According to HSE06 hybrid DFT, RbKGe2H6 in Pm has a ΔHf of -0.14 eV per atom.

According to DFT-LDA, the (110) surface of CaRu2Ga3 in Cmcm (18.1 Å film) has an E_vac − EF of 3.71 eV.

According to HSE06 hybrid DFT, an oxygen dopant on a fluorine site (OF) in KBrF4 (potassium tetrafluorobromate) in I4/mcm (1 out of 16) has a calculated maximum gap around the Fermi energy of 2.721 eV, a calculated E_LUMO − E_HOMO of 2.483 eV, a net spin magnetization integrated over the cell of 1 μB and a maximum local spin moment of 0.469 μB.

According to r2SCAN meta-GGA, the (11-20) surface of Ti3WAl2C2 in P3m1 (4.5 Å film) has a calculated band-gap energy of 0.00 eV.

At the r²SCAN+D3(BJ) level, a neutral nitrogen monovacancy (VN) (site 2 of 6) in GaAl5N6 in Amm2 (48-atom cell, μi = μi(pure element)) (remark: doubtful: it includes the strain energy of another functional's geometry) shows a formation enthalpy of 6.01 eV.

At the HSE06 hybrid DFT level, a phosphorus dopant on an oxygen site (PO) (site 1 of 4) in PbB4O7 (lead tetraborate) in Pmn21 (1 out of 28) shows an energy of substitution of 7.28 eV.

According to EV93, Ga4Al2PSb5 in R3 has a calculated band-gap energy of 0.35 eV.

At the r2SCAN meta-GGA level, a neutral molybdenum monovacancy (VMo) (site 4 of 4) in Ta3Mo5 in I4mm (supercell of 32 atoms, under molybdenum-rich conditions) shows a formation enthalpy of 4.18 eV.

According to SOGGA, the (001) facet of CaTiF6 (calcium hexafluorotitanate) in Fm-3m (4.1 Å thick layer) has a CBM depth below vacuum of 4.21 eV.

At the DFT (PBEsol) level, a silicon dopant on a magnesium site (Si_Mg) in MgVO3 in Cmcm (1 out of 6) (remark: doubtful: the moment doesn't fit the electron count, so bands are partly filled on this k-mesh) shows a calculated maximum gap around the Fermi energy of 2.566 eV and a calculated E_LUMO − E_HOMO of 0.000 eV.

According to DFT (PBEsol), an atomically thin sheet of InGaSeTe (remark: doubtful) has a CBM depth below vacuum of 4.49 eV.

According to r2SCAN meta-GGA, a neutral sodium-on-strontium antisite defect (NaSr) in NaSr2RuO6 in P21/c (40-atom cell, μi = μi(pure element)) has a formation enthalpy of 4.45 eV.